Calculated properties

DD-RSH-CAM run on CaF2 [Fm-3m], interstitial Ag (remark: this charge state isn't settled) finished: closest silver–fluorine distance, charge state +3 = 2.03 Å, closest silver–fluorine distance, charge state +2 = 2.03 Å, closest silver–fluorine distance, charge state +1 = 2.37 Å